Simulation summary

With PET-OMat-S (machine-learned potential), we obtain for FePtNi₆ (P4/mmm) a second-order elastic constant C44 of 120.8 GPa. With PET-MAD-S 1.6 (machine-learned potential), we obtain for BaHfPBi (R3m) a second-order elastic constant C44 of 50.10 GPa, a Poisson's ratio (Hill) of 0.233, a polycrystalline P-wave velocity of 3.621 km s⁻¹, an aggregate shear-wave velocity VS of 2.137 km s⁻¹ and an elastic Debye temperature θD of 230.2 K. Calculations on Mn₃Co₃Ni₄ (P4mm) with MEAM (force field) yield a second-order elastic constant C44 of 83.17 GPa. With SevenNet-0 (machine-learned potential), we obtain for GeSn2N4 (R3m) a second-order elastic constant C44 of 64.46 GPa, a Poisson's ratio (Hill) of 0.298, a Vickers hardness (empirical model) of 11.30 GPa, a polycrystalline P-wave velocity of 6.148 km s⁻¹, an aggregate shear-wave velocity VS of 3.296 km s⁻¹ and an elastic Debye temperature θD of 470.9 K. Calculations on InAl₂P₃ (P3m1) with PET-OMAD-S (machine-learned potential) yield a second-order elastic constant C44 of 31.30 GPa, a Poisson's ratio (Hill) of 0.294, a Vickers hardness (empirical model) of 5.478 GPa, a polycrystalline P-wave velocity of 6.148 km s⁻¹, an aggregate shear-wave velocity VS of 3.321 km s⁻¹ and an elastic Debye temperature θD of 393.7 K. With MACE-MPA-0+D3(BJ) (machine-learned potential), we obtain for GeSSe (P3m1) a second-order elastic constant C44 of 6.92 GPa and a Poisson's ratio (Hill) of 0.311. With SevenNet-l3i5+D3(BJ) (machine-learned potential), we obtain for Mg4ZnO5 (R-3m) a second-order elastic constant C44 of 84.36 GPa, a Poisson's ratio (Hill) of 0.244, a polycrystalline P-wave velocity of 8.103 km s⁻¹, an aggregate shear-wave velocity VS of 4.716 km s⁻¹ and an elastic Debye temperature θD of 737.1 K. Calculations on YInN₂ (P3m1) with PET-OMAD-S (machine-learned potential) yield a second-order elastic constant C44 of 41.97 GPa, a Poisson's ratio (Hill) of 0.366, a polycrystalline P-wave velocity of 5.310 km s⁻¹, an aggregate shear-wave velocity VS of 2.439 km s⁻¹ and an elastic Debye temperature θD of 320.9 K. With PBE, we obtain for RbSnF3 (Pm-3m) a second-order elastic constant C44 of 9.54 GPa, a Poisson's ratio (Hill) of 0.332, a polycrystalline P-wave velocity of 3.941 km s⁻¹, an aggregate shear-wave velocity VS of 1.975 km s⁻¹ and an elastic Debye temperature θD of 236.1 K. With PET-OMat-S (machine-learned potential), we obtain for Ta₂NbMo₂C₅ (I4/mmm) a second-order elastic constant C44 of 129.1 GPa. With MACE-MPA-0+D3(BJ) (machine-learned potential), we obtain for Ga₅ScN₆ (R3) a second-order elastic constant C44 of 73.58 GPa, a Poisson's ratio (Hill) of 0.278, a polycrystalline P-wave velocity of 6.987 km s⁻¹, an aggregate shear-wave velocity VS of 3.875 km s⁻¹ and an elastic Debye temperature θD of 565.5 K. With PBEsol, we obtain for Heusler LiRhGa₂ a second-order elastic constant C44 of 86.55 GPa and a Poisson's ratio (Hill) of 0.346. With GFN1-xTB (tight binding), we obtain for In₃P₂As (P3m1) a second-order elastic constant C44 of 17.65 GPa, a Poisson's ratio (Hill) of 0.354, a Vickers hardness (empirical model) of 3.049 GPa, a polycrystalline P-wave velocity of 4.256 km s⁻¹, an aggregate shear-wave velocity VS of 2.024 km s⁻¹ and an elastic Debye temperature θD of 225.9 K. Calculations on BePbAs₂ (R3m) with LDA (remark: doubtful) yield a second-order elastic constant C44 of 25.59 GPa. With LDA, we obtain for fcc aluminium a second-order elastic constant C44 of 44.31 GPa. Measurements on Al (Fm-3m) find a C44 of 28 GPa (single crystal, 300 K). Calculations on AuZnGa (F-43m) with PBEsol yield a second-order elastic constant C44 of 15.79 GPa, a Poisson's ratio (Hill) of 0.448, a polycrystalline P-wave velocity of 3.311 km s⁻¹, an aggregate shear-wave velocity VS of 1.018 km s⁻¹ and an elastic Debye temperature θD of 131.3 K.